DFT results

Crystal	Space group	System	Theory	Height of occupied surface states above the valence-band maximum (VBM) [eV]	Mean in-plane tensile surface stress [N/m]
CaB$_2$C$_2$ (101)	I4/mcm, #140	top layer B, then C	r2SCAN	0.11	-0.2